First-principles data

When Pt in place of one Mo atom 1.2 Å below the Si-terminated hexagonal MoSi2(10-11) surface is calculated with RPBE on rescaled rev-vdW-DF2 geometries (remark: the same calculation in rev-vdW-DF2 missed its lab check on pure metals), the substitutional energy of Pt at the Mo site (μ_Pt and μ_Mo from the pure solids) is 0.07 eV and the segregation energy ΔE_seg referenced to a like site 4.6 Å beneath the surface (negative values favour this site) is -1.14 eV.

We ran RPBE on rescaled rev-vdW-DF2 geometries on substitutional Sb on the Ta site 0.6 Å below the N-terminated ε-TaN(10-11) surface (Sb does not stay on-site when relaxed) (remark: the same calculation in rev-vdW-DF2 missed its lab check on pure metals; metastable, as a structure with a displaced host atom lies lower) and found that its E_subst for Sb replacing Ta, with μ(Sb) = E(SbH3, gas) − (3/2)E(H2, gas) and μ(Ta) = E(solid Ta) per atom is 0.45 eV.